According to r²SCAN, a random mixed crystal of Cu2HgGe0.6Sn0.4S4 (I-42m) has an enthalpy of mixing of 2.7 meV per atom, a solid-solution interaction parameter W of 0.092 eV per shared site, a D_calc of 5.55 g/cm^3 and a (V − V_Vegard)/V_Vegard of 0.0 %.
According to r²SCAN, a random alloy of Al0.25Mn0.75B2 (P6/mmm) has an enthalpy of mixing of 31.0 meV per atom, a solid-solution interaction parameter W of 0.496 eV per shared site, a D_calc of 4.74 g/cm^3 and a (V − V_Vegard)/V_Vegard of 1.3 %.
At the r2SCAN+rVV10 level, a random alloy of B0.75Ga0.25N (P63/mmc) (remark: The cell didn't keep the structure that is given, since its atoms moved up to 1.3 Å from their sites, so its values are those of a distorted form) shows an enthalpy of mixing of 191.5 meV per atom, a solid-solution interaction parameter W of 2.042 eV per shared site, a D_calc of 3.28 g/cm^3 and a (V − V_Vegard)/V_Vegard of 4.5 %.
At the r2SCAN+U level, a random mixed crystal of Y0.75Gd0.25TiO3 (Pnma) shows an enthalpy of mixing of 0.5 meV per atom, a solid-solution interaction parameter W of 0.012 eV per shared site, a net spin magnetization of 0.15 μB per atom, a D_calc of 5.74 g/cm^3 and a (V − V_Vegard)/V_Vegard of 0.0 %.
At the r2SCAN+U level, a random mixed crystal of Ni2.167Mn0.833V2O8 (Cmce) shows an enthalpy of mixing of 3.8 meV per atom, a solid-solution interaction parameter W of 0.082 eV per shared site, a D_calc of 4.68 g/cm^3 and a (V − V_Vegard)/V_Vegard of -0.2 %.
At the r²SCAN level, a random mixed crystal of ZrV0.25Mn0.75P (Pnma) shows an enthalpy of mixing of 17.5 meV per atom, a solid-solution interaction parameter W of 0.280 eV per shared site, a net spin magnetization of 0.58 μB per atom, a D_calc of 6.46 g/cm^3 and a (V − V_Vegard)/V_Vegard of 1.1 %.
According to r²SCAN, a random mixed crystal of Ta1.5Nb0.5O5 (C2/c) has an enthalpy of mixing of 0.7 meV per atom, a solid-solution interaction parameter W of 0.013 eV per shared site, a D_calc of 7.87 g/cm^3 and a (V − V_Vegard)/V_Vegard of 0.0 %.
According to r²SCAN, a random mixed crystal of Zr0.75Sc0.25B12 (Fm-3m) has an enthalpy of mixing of 0.1 meV per atom, a solid-solution interaction parameter W of 0.005 eV per shared site, a D_calc of 3.44 g/cm^3 and a (V − V_Vegard)/V_Vegard of 0.0 %.
According to r²SCAN, a random mixed crystal of CuSc0.5Ga0.5O2 (R-3m) has an enthalpy of mixing of 27.9 meV per atom, a solid-solution interaction parameter W of 0.447 eV per shared site, a D_calc of 5.38 g/cm^3 and a (V − V_Vegard)/V_Vegard of 0.1 %.
According to r²SCAN, a random alloy of In0.938Rh0.062N (P63mc) has an enthalpy of mixing of 60.1 meV per atom, a solid-solution interaction parameter W of 2.052 eV per shared site, a net spin magnetization of 0.02 μB per atom, a D_calc of 6.88 g/cm^3 and a (V − V_Vegard)/V_Vegard of 0.7 %.
At the r²SCAN level, a random mixed crystal of CaSn0.375Zr0.625O3 (Pnma) shows an enthalpy of mixing of -3.2 meV per atom, a solid-solution interaction parameter W of -0.068 eV per shared site, a D_calc of 4.96 g/cm^3 and a (V − V_Vegard)/V_Vegard of 0.1 %.
At the r2SCAN+rVV10 level, a random mixed crystal of CdSn0.733Si0.267P2 (I-42d) shows an enthalpy of mixing of 9.2 meV per atom, a solid-solution interaction parameter W of 0.188 eV per shared site, a D_calc of 4.64 g/cm^3 and a (V − V_Vegard)/V_Vegard of -0.1 %.
According to r²SCAN, a random mixed crystal of Cr0.25Ni0.75B (Cmcm) has an enthalpy of mixing of 30.2 meV per atom, a solid-solution interaction parameter W of 0.322 eV per shared site, a D_calc of 6.99 g/cm^3 and a (V − V_Vegard)/V_Vegard of 0.8 %.
According to r²SCAN, a random mixed crystal of Ba0.75Sr0.25MoO4 (I41/a) has an enthalpy of mixing of 4.8 meV per atom, a solid-solution interaction parameter W of 0.154 eV per shared site, a D_calc of 4.86 g/cm^3 and a (V − V_Vegard)/V_Vegard of 0.0 %.
At the r²SCAN level, a random mixed crystal of Zr2Si0.5Ni0.5 (I4/mcm) shows an enthalpy of mixing of 44.6 meV per atom, a solid-solution interaction parameter W of 0.535 eV per shared site, a net spin magnetization of 0.00 μB per atom, a D_calc of 6.60 g/cm^3 and a (V − V_Vegard)/V_Vegard of 0.5 %.
At the r²SCAN level, a random mixed crystal of Co0.5Rh1.5MnAl (Fm-3m) shows an enthalpy of mixing of 11.2 meV per atom, a solid-solution interaction parameter W of 0.119 eV per shared site, a net spin magnetization of 1.11 μB per atom, a D_calc of 8.41 g/cm^3 and a (V − V_Vegard)/V_Vegard of 0.9 %.
According to r²SCAN, a random mixed crystal of V0.233Ta0.767B (Cmcm) has an enthalpy of mixing of 33.8 meV per atom, a solid-solution interaction parameter W of 0.378 eV per shared site, a D_calc of 12.45 g/cm^3 and a (V − V_Vegard)/V_Vegard of 0.9 %.
At the r2SCAN+rVV10 level, a random mixed crystal of GeSe1.25S0.75 (Fdd2) shows an enthalpy of mixing of 3.1 meV per atom, a solid-solution interaction parameter W of 0.020 eV per shared site, a D_calc of 3.90 g/cm^3 and a (V − V_Vegard)/V_Vegard of 0.2 %.
At the r²SCAN level, a random mixed crystal of Nb0.5Mo0.5Pt (Pmma) shows an enthalpy of mixing of -17.6 meV per atom, a solid-solution interaction parameter W of -0.141 eV per shared site, a net spin magnetization of 0.00 μB per atom, a D_calc of 15.36 g/cm^3 and a (V − V_Vegard)/V_Vegard of -0.3 %.
At the r2SCAN+rVV10 level, a random mixed crystal of Cd0.486Zn0.514Se (F-43m) shows an enthalpy of mixing of 11.0 meV per atom, a solid-solution interaction parameter W of 0.088 eV per shared site, a D_calc of 5.52 g/cm^3 and a (V − V_Vegard)/V_Vegard of -0.3 %.
At the r²SCAN level, a random alloy of Cu3V1.5As0.5O8 (P-1) shows an enthalpy of mixing of 0.9 meV per atom, a solid-solution interaction parameter W of 0.033 eV per shared site, a net spin magnetization of 0.00 μB per atom, a D_calc of 4.63 g/cm^3 and a (V − V_Vegard)/V_Vegard of 0.0 %.
At the r2SCAN+rVV10 level, a random mixed crystal of Cd0.25Zn0.75S (P63mc) shows an enthalpy of mixing of 12.9 meV per atom, a solid-solution interaction parameter W of 0.138 eV per shared site, a D_calc of 4.39 g/cm^3 and a (V − V_Vegard)/V_Vegard of -0.2 %.
At the r²SCAN level, a random mixed crystal of Sc0.369Y0.631N (Fm-3m) shows an enthalpy of mixing of 59.9 meV per atom, a solid-solution interaction parameter W of 0.514 eV per shared site, a D_calc of 5.34 g/cm^3 and a (V − V_Vegard)/V_Vegard of 0.7 %.
According to r²SCAN, a random alloy of ScAg3Au (I4/m) has an enthalpy of mixing of -32.4 meV per atom, a solid-solution interaction parameter W of -0.216 eV per shared site, a D_calc of 10.6 g/cm^3 and a (V − V_Vegard)/V_Vegard of -0.1 %.
According to r2SCAN+rVV10, a random mixed crystal of Cd0.625Sn0.375S (P63mc) (remark: The cell didn't keep the structure that is given, since its atoms moved up to 1.9 Å from their sites and it was strained by 5%, so its values are those of a distorted form) has an enthalpy of mixing of 11.6 meV per atom, a solid-solution interaction parameter W of 0.099 eV per shared site, a D_calc of 4.74 g/cm^3 and a (V − V_Vegard)/V_Vegard of -4.7 %.
At the r²SCAN level, a random mixed crystal of Cu1.083Ag1.917AsS4 (Pmn21) shows an enthalpy of mixing of 14.6 meV per atom, a solid-solution interaction parameter W of 0.169 eV per shared site, a D_calc of 4.77 g/cm^3 and a (V − V_Vegard)/V_Vegard of -0.3 %.
According to r2SCAN+U, a random mixed crystal of Mg0.25Mn0.75V2O4 (I41/a) has an enthalpy of mixing of 2.0 meV per atom, a solid-solution interaction parameter W of 0.076 eV per shared site, a D_calc of 4.60 g/cm^3 and a (V − V_Vegard)/V_Vegard of 0.1 %.
At the r²SCAN level, a random mixed crystal of Nb0.75Hf2.25Si2 (P4/mbm) shows an enthalpy of mixing of -19.4 meV per atom, a solid-solution interaction parameter W of -0.172 eV per shared site, a D_calc of 10.1 g/cm^3 and a (V − V_Vegard)/V_Vegard of -0.4 %.
According to r²SCAN, a random mixed crystal of Sn0.967C0.033 (Fd-3m) has an enthalpy of mixing of 103.7 meV per atom, a solid-solution interaction parameter W of 3.219 eV per shared site, a D_calc of 5.67 g/cm^3 and a (V − V_Vegard)/V_Vegard of -0.3 %.
According to r²SCAN, a random mixed crystal of In3.833Sc2.167WO12 (R-3) has an enthalpy of mixing of 14.0 meV per atom, a solid-solution interaction parameter W of 0.192 eV per shared site, a D_calc of 6.67 g/cm^3 and a (V − V_Vegard)/V_Vegard of 0.2 %.
According to r²SCAN, a random mixed crystal of CuAl0.75In0.25S2 (I-42d) has an enthalpy of mixing of 7.6 meV per atom, a solid-solution interaction parameter W of 0.162 eV per shared site, a D_calc of 3.85 g/cm^3 and a (V − V_Vegard)/V_Vegard of 0.0 %.
At the r²SCAN level, a random mixed crystal of CaSn0.5Ru0.5O3 (Pnma) shows an enthalpy of mixing of 23.7 meV per atom, a solid-solution interaction parameter W of 0.473 eV per shared site, a net spin magnetization of 0.20 μB per atom, a D_calc of 5.54 g/cm^3 and a (V − V_Vegard)/V_Vegard of 0.2 %.